## Ga3Ir3NbTa2 (#38)
PET-MAD-S 1.6 (machine-learned potential) results
shear modulus (Hill average): 87.83 GPa
Young's modulus (Hill average): 229.9 GPa
Poisson's ratio (Hill average): 0.309
longitudinal speed of sound in a polycrystal: 4.631 km/s
transverse speed of sound in a polycrystal: 2.436 km/s
elastic Debye temperature: 325.5 K

## Eu2O2Te (P-3m1)
MACE-MPA-0 (machine-learned potential) results
shear modulus (Hill average): 17.14 GPa
Young's modulus (Hill average): 47.01 GPa
elastic constant C11: 86.80 GPa
elastic constant C12: 67.46 GPa
elastic constant C13: 36.12 GPa
elastic constant C33: 97.60 GPa

## Ir4MnCe2As3 (#115)
MACE-MPA-0 (machine-learned potential) results
remark: not the ground state
shear modulus (Hill average): 43.86 GPa
Young's modulus (Hill average): 120.8 GPa
elastic constant C11: 230.2 GPa
elastic constant C12: 115.5 GPa
elastic constant C13: 145.0 GPa
elastic constant C33: 204.2 GPa

## LaSrO2Br (I4mm)
DFT (PBEsol) results
shear modulus (Hill average): 11.39 GPa
Young's modulus (Hill average): 31.06 GPa
elastic constant C11: 101.3 GPa
elastic constant C12: 28.32 GPa
elastic constant C13: 15.34 GPa

## Hf2NbSi2Ge (Cmmm)
DFT (PBEsol) results
shear modulus (Hill average): 42.67 GPa
Young's modulus (Hill average): 116.3 GPa
Poisson's ratio (Hill average): 0.363
longitudinal speed of sound in a polycrystal: 4.560 km/s
transverse speed of sound in a polycrystal: 2.116 km/s
elastic Debye temperature: 277.0 K

## CsZn4Bi2As (P4/mmm)
DFT (r2SCAN) results
remark: doubtful: the cell is unstable against strain in DFT
shear modulus (Hill average): 12.24 GPa
Young's modulus (Hill average): 32.24 GPa
elastic constant C11: 50.02 GPa
elastic constant C12: 29.43 GPa
elastic constant C13: 19.16 GPa
elastic constant C33: 36.11 GPa

## MgSbTe2Br (C2/m), on the lattice of MgSbTe2I
DFT (r2SCAN) results
shear modulus (Hill average): 10.70 GPa
Young's modulus (Hill average): 25.98 GPa
Poisson's ratio (Hill average): 0.214
longitudinal speed of sound in a polycrystal: 2.485 km/s
transverse speed of sound in a polycrystal: 1.499 km/s

## Pd7Ti (#225), pressure: 3 GPa
SevenNet-l3i5 (machine-learned potential) results
shear modulus (Hill average): 62.37 GPa
Young's modulus (Hill average): 170.1 GPa
elastic constant C11: 253.8 GPa
elastic constant C12: 184.8 GPa
elastic constant C44: 92.61 GPa
Poisson's ratio (Hill average): 0.364

## La2CoAg (R3m)
PET-OMat-S (machine-learned potential) results
shear modulus (Hill average): 15.71 GPa
Young's modulus (Hill average): 42.02 GPa
energy relative to the P21/m structure: 66.21 meV/atom
Poisson's ratio (Hill average): 0.338
longitudinal speed of sound in a polycrystal: 3.091 km/s
transverse speed of sound in a polycrystal: 1.530 km/s

## Ga2Pt2ScIn (#164)
PET-MAD-S 1.6 (machine-learned potential) results
shear modulus (Hill average): 28.76 GPa
Young's modulus (Hill average): 79.46 GPa
elastic constant C11: 196.0 GPa
elastic constant C12: 128.5 GPa
elastic constant C13: 67.50 GPa
elastic constant C33: 132.8 GPa

## NbSbO5 (P4/nmm)
PET-MAD-S 1.6 (machine-learned potential) results
shear modulus (Hill average): 45.00 GPa
Young's modulus (Hill average): 117.5 GPa
elastic constant C11: 188.9 GPa
elastic constant C12: 92.06 GPa
elastic constant C13: 60.41 GPa
elastic constant C33: 131.0 GPa

## CO2 (P42/mnm)
PET-MAD-S 1.6+D3(BJ) (machine-learned potential) results
shear modulus (Hill average): 4.91 GPa
Young's modulus (Hill average): 12.70 GPa
elastic constant C11: 12.65 GPa
elastic constant C12: 9.62 GPa
elastic constant C13: 8.32 GPa
elastic constant C33: 14.18 GPa
measured: CO2 (solid, Pa-3): Young's modulus 13.12 GPa (80 K)

## Ga4AsBi3 (#215)
PET-MAD-S 1.6 (machine-learned potential) results
shear modulus (Hill average): 26.77 GPa
Young's modulus (Hill average): 67.38 GPa
elastic constant C11: 70.62 GPa
elastic constant C12: 34.46 GPa
elastic constant C44: 34.82 GPa
Poisson's ratio (Hill average): 0.259

## Zr2Ti2C3 (C2/m)
PET-OMAD-S (machine-learned potential) results
shear modulus (Hill average): 126.2 GPa
Young's modulus (Hill average): 301.9 GPa
Poisson's ratio (Hill average): 0.197
longitudinal speed of sound in a polycrystal: 7.671 km/s
transverse speed of sound in a polycrystal: 4.713 km/s
elastic Debye temperature: 656.5 K

## Nb2Ge (I4/mcm)
PET-MAD-S 1.6 (machine-learned potential) results
shear modulus (Hill average): 85.27 GPa
Young's modulus (Hill average): 217.5 GPa
elastic constant C11: 262.8 GPa
elastic constant C12: 110.5 GPa
elastic constant C13: 113.9 GPa
elastic constant C33: 249.2 GPa

## Al3Ni2Mn (#123)
MACE-MPA-0 (machine-learned potential) results
shear modulus (Hill average): 60.11 GPa
Young's modulus (Hill average): 156.3 GPa
elastic constant C11: 214.1 GPa
elastic constant C12: 101.0 GPa
elastic constant C13: 120.6 GPa
elastic constant C33: 123.3 GPa

## Pt3CoY2Si4 (#115)
SevenNet-0 (machine-learned potential) results
shear modulus (Hill average): 27.45 GPa
Young's modulus (Hill average): 77.38 GPa
elastic constant C11: 163.8 GPa
elastic constant C12: 115.5 GPa
elastic constant C13: 135.9 GPa
elastic constant C33: 202.9 GPa

## La3Mg4Tb (P4/mmm)
SevenNet-l3i5 (machine-learned potential) results
shear modulus (Hill average): 10.06 GPa
Young's modulus (Hill average): 27.68 GPa
elastic constant C11: 40.80 GPa
elastic constant C12: 35.31 GPa
elastic constant C13: 35.02 GPa
elastic constant C33: 42.54 GPa

## Pt6CrTa (#187)
MACE-MPA-0 (machine-learned potential) results
shear modulus (Hill average): 84.09 GPa
Young's modulus (Hill average): 226.3 GPa
elastic constant C11: 409.1 GPa
elastic constant C12: 197.6 GPa
elastic constant C13: 161.8 GPa
elastic constant C33: 353.3 GPa

## Ca3GeO5 (#140)
rigid-ion Morse (force field) results
shear modulus (Hill average): 47.29 GPa
Young's modulus (Hill average): 119.6 GPa
elastic constant C11: 133.6 GPa
elastic constant C12: 48.43 GPa
elastic constant C13: 62.88 GPa
elastic constant C33: 149.6 GPa

## Hg2Cd3STe4 (#160)
Stillinger-Weber (force field) results
shear modulus (Hill average): 19.72 GPa
Young's modulus (Hill average): 51.77 GPa
elastic constant C11: 74.27 GPa
elastic constant C12: 32.60 GPa
elastic constant C13: 30.54 GPa
elastic constant C33: 78.25 GPa

## Al3WTi2 (#65)
PET-OMat-S (machine-learned potential) results
shear modulus (Hill average): 68.78 GPa
Young's modulus (Hill average): 176.0 GPa
Poisson's ratio (Hill average): 0.280
longitudinal speed of sound in a polycrystal: 5.979 km/s
transverse speed of sound in a polycrystal: 3.307 km/s
elastic Debye temperature: 436.6 K

## InCs2F5 (#123)
SevenNet-0 (machine-learned potential) results
shear modulus (Hill average): 8.81 GPa
Young's modulus (Hill average): 22.47 GPa
elastic constant C11: 26.97 GPa
elastic constant C12: 3.49 GPa
elastic constant C13: 8.48 GPa
elastic constant C33: 74.17 GPa

## RuNbSi (#62)
PET-OMat-S (machine-learned potential) results
shear modulus (Hill average): 88.60 GPa
Young's modulus (Hill average): 234.0 GPa
Poisson's ratio (Hill average): 0.321
longitudinal speed of sound in a polycrystal: 6.402 km/s
transverse speed of sound in a polycrystal: 3.289 km/s
elastic Debye temperature: 444.6 K

## Ba2PBr (#166)
DFT (PBEsol) results
shear modulus (Hill average): 16.61 GPa
Young's modulus (Hill average): 42.09 GPa
elastic constant C11: 56.54 GPa
elastic constant C12: 18.27 GPa
elastic constant C13: 20.88 GPa

## Ruddlesden-Popper ZrBa2O4
DFT (r2SCAN) results
shear modulus (Hill average): 59.39 GPa
Young's modulus (Hill average): 152.3 GPa
elastic constant C11: 228.0 GPa
elastic constant C12: 58.24 GPa
elastic constant C13: 69.97 GPa

## VTa4 (#87)
PET-OMat-S (machine-learned potential) results
shear modulus (Hill average): 32.95 GPa
Young's modulus (Hill average): 93.28 GPa
elastic constant C11: 229.5 GPa
elastic constant C12: 165.9 GPa
elastic constant C13: 157.0 GPa
elastic constant C33: 235.4 GPa

## CoPt4Zn (P4/mmm)
PET-OMat-S (machine-learned potential) results
shear modulus (Hill average): 75.74 GPa
Young's modulus (Hill average): 201.8 GPa
elastic constant C11: 355.6 GPa
elastic constant C12: 101.4 GPa
elastic constant C13: 158.2 GPa
elastic constant C33: 264.3 GPa

## GaAl2Se3 (#12)
PET-OMAD-S+D3(BJ) (machine-learned potential) results
shear modulus (Hill average): 18.30 GPa
Young's modulus (Hill average): 46.26 GPa
Poisson's ratio (Hill average): 0.264

## Au3GaSbBi (#11)
MACE-MPA-0 (machine-learned potential) results
shear modulus (Hill average): 12.90 GPa
Young's modulus (Hill average): 35.98 GPa
Poisson's ratio (Hill average): 0.394
longitudinal speed of sound in a polycrystal: 2.482 km/s
transverse speed of sound in a polycrystal: 1.036 km/s
elastic Debye temperature: 123.0 K

## CuSrO2 (#123), same cell size and shape as SrAgO2
SevenNet-l3i5 (machine-learned potential) results
shear modulus (Hill average): 36.77 GPa
Young's modulus (Hill average): 88.84 GPa
elastic constant C11: 96.33 GPa
elastic constant C12: 61.26 GPa
elastic constant C13: 7.35 GPa
elastic constant C33: 115.2 GPa

## Nb3Fe2Au (P4/mmm)
PET-OMat-S (machine-learned potential) results
shear modulus (Hill average): 54.88 GPa
Young's modulus (Hill average): 149.6 GPa
elastic constant C11: 246.7 GPa
elastic constant C12: 139.3 GPa
elastic constant C13: 150.5 GPa
elastic constant C33: 258.3 GPa